Simulation summary

Compound & Case & Theory & Remark & Result \\
\hline
Si(001)–SiO₂ interface model 3 & Si atom (bonded to 1 O at 1.64 Å and 3 Si at 2.32 to 2.35 Å; 3.0 Å from the defect's centre; 2.4 Å into the Si from the interface) at a regular Si-Si bond with added H (charge 0; spin moment 1 μB; 0.5 Å into the Si from the interface) in a stack & PBEsol ΔSCF on HSE06 geometries & atoms' shifts narrowly missed their lab check; one small model of the interface; the mean of any spin-split line; the passivant doesn't stay bonded at the defect; the named bond stays whole, and another breaks; the frozen core made Si's shifts 12% too large in test molecules & Si 2p core-level shift relative to the mean binding energy inside defect-free Si 0.48 eV \\
Si-I & bismuth-aluminum pair (Bi_Si–Al_Si), charge 0, atom: Si with 3 Si at 2.34 Å and 1 Al at 2.39 Å, 2.4 Å from the defect & HSE06 ΔSCF on r²SCAN geometries & such values missed their lab check; one k-point can split like atoms by about 0.3 eV; the frozen core may make Si's shifts 10 to 20% too large & Si 2p XPS chemical shift relative to the defect-free host -0.53 eV \\